Computed values

## chalcopyrite copper aluminium disulphide [I-42d], germanium at the copper position (Ge_Cu), 1 of 10 replaced
DFT-r2SCAN results
total spin magnetic moment of the cell: 1 Bohr magnetons
maximum local spin moment: 0.276 Bohr magnetons

## rhombohedral Au1 Ba2 P1 [R3m], sulfur at the phosphorus position (S_P), 1 of 7 replaced
DFT-PBEsol results
remark: doubtful
total spin magnetic moment of the cell: 0.244 Bohr magnetons
maximum local spin moment: 0.009 Bohr magnetons

## Mg2CoWO6 [R3], neutral Li interstitial, 40-atom cell
DFT-r2SCAN results
total spin magnetic moment of the cell: 11 Bohr magnetons
maximum local spin moment: 2.562 Bohr magnetons

## triclinic Bi4 O11 V2 [P-1], tungsten at the vanadium position (W_V), 1 of 4 replaced
DFT-PBEsol results
total spin magnetic moment of the cell: 1 Bohr magnetons

## cubic Mn1 S4 Sc2 [Fd-3m], neutral manganese on the scandium site (Mn_Sc), 28-atom host supercell
DFT-PBEsol results
remark: not the ground state
total spin magnetic moment of the cell: 24 Bohr magnetons
maximum local spin moment: 4.107 Bohr magnetons

## Rb2ZrClBr5 [I4mm], S substituting for Cl, 1 in 4
DFT-PBEsol results
total spin magnetic moment of the cell: 1 Bohr magnetons
maximum local spin moment: 0.447 Bohr magnetons

## rhombohedral Al1 Cr2 S6 Sc1 [R3], neutral chromium vacancy (V_Cr) (site 2 of 2), 30-atom host supercell
TM results
total spin magnetic moment of the cell: 12 Bohr magnetons
maximum local spin moment: 2.875 Bohr magnetons

## zircon-type ZrSiO4, arsenic at the silicon position (As_Si), 1 of 6 replaced
DFT-PBEsol results
remark: doubtful
total spin magnetic moment of the cell: 0.375 Bohr magnetons
maximum local spin moment: 0.053 Bohr magnetons

## magnesium aluminium oxide spinel [Fd-3m], copper at the aluminum position (Cu_Al), 1 of 16 replaced
mBJ results
total spin magnetic moment of the cell: 2 Bohr magnetons
maximum local spin moment: 1.069 Bohr magnetons

## rhombohedral Al5 As2 Ga2 Sb5 [R3m], neutral aluminum on the antimony site (Al_Sb) (site 2 of 5), 42-atom host supercell
DFT-PBEsol results
remark: doubtful: it relaxed to a cell whose proportions differ from the given one's by over 8%
total spin magnetic moment of the cell: 0.691 Bohr magnetons
maximum local spin moment: 0.103 Bohr magnetons

## Ga6AlP5As2 [Cm], neutral As vacancy (site 1 of 2), 42-atom cell
optPBE-vdW results
total spin magnetic moment of the cell: 1 Bohr magnetons
maximum local spin moment: 0.192 Bohr magnetons

## rhombohedral Al5 Ga2 P7 [R3m], selenium at the phosphorus position (Se_P) (site 5 of 7), 1 of 21 replaced
DD-r²SCANH results
remark: doubtful
total spin magnetic moment of the cell: 0.500 Bohr magnetons
maximum local spin moment: 0.014 Bohr magnetons